Simulation summary

r²SCAN predicts that BiInRuO6 (P-31c) has an elastic constant (C11) of 232 GPa, an elastic constant (C12) of 101 GPa, an elastic constant (C13) of 76.0 GPa, an elastic constant (C33) of 118 GPa, an elastic constant (C44) of 78.2 GPa and an elastic constant (C15) of 10.0 GPa.